Simulation summary

Q: What does hybrid DFT (HSE06) give for I at the P position in 3C-GaP (remark: a charge may not be stable)?
A: The zero-phonon line for hole capture in charge state +1 is 1.75 eV, the lattice relaxation energy for hole capture by the +1 charge state is 0.40 eV, the mean phonon energy of the q → q + 1 hole-capture transition with q = +1 is 21 meV, the S (Huang–Rhys, lower bound) for h⁺ capture at q = +1 is 19.0, the classical barrier ΔEb for non-radiative hole capture in the +1 charge state is 1.15 eV and the emission maximum assuming radiative hole capture by a center of charge +1 is 1.35 eV.

Task: estimate the r2SCAN with HSE06 band edges result for Ir on Al's site in Al7BN8 [Cm] (an ordered alloy, on the 4b site with 4 N neighbours at a mean 1.90 Å).
Answer: E_ZPL (electron capture, initial charge +1) 2.82 eV, E_rel (e⁻ capture at q = +1) 0.66 eV, mean phonon energy of the q → q − 1 electron-capture transition with q = +1 86 meV, Huang–Rhys factor S (lower bound, electron capture, q = +1) 7.6, configuration-coordinate crossing-point barrier for electron capture by the +1 charge state 1.78 eV and PL band width W(300 K) for electron capture by the +1 state 0.58 eV